According to r2SCAN, Cd2Zn3S2Se3 in Imm2 (biaxially strained by +1% in the (001) plane) has a lattice constant a of 4.071 Å, a lattice constant b of 4.089 Å, a lattice constant c of 28.62 Å, a density of 5.033 g/cm³, a mean distance to the nearest neighbour of 2.470 Å and a shortest distance from Se to its first shell of neighbours of 2.463 Å. According to r2SCAN, Zr4AuSnC2 in P-6m2 has a lattice constant a of 3.357 Å, a lattice constant c of 14.38 Å, a density of 8.333 g/cm³ and a mean distance to the nearest neighbour of 2.492 Å. Experiment gives unstrained HgTe (coloradoite, F-43m) a density of 8.07 g/cm³ (natural mineral, specific gravity). According to HSE06, cinnabar-type mercury telluride (biaxially strained by +2% in the (11-20) plane) has a lattice constant a of 4.778 Å, a lattice constant c of 10.54 Å, a density of 7.916 g/cm³, a mean distance to the nearest neighbour of 2.687 Å, a shortest distance from Hg to its first shell of neighbours of 2.686 Å and a longest distance from Hg to its first shell of neighbours of 2.688 Å. According to r2SCAN, VPdSb in F-43m (under an applied pressure of 2.5 GPa) has a lattice constant a of 6.141 Å, a density of 8.005 g/cm³, a mean distance to the nearest neighbour of 2.659 Å and a mean distance from the Pd site to its 8 nearest neighbours of 2.659 Å.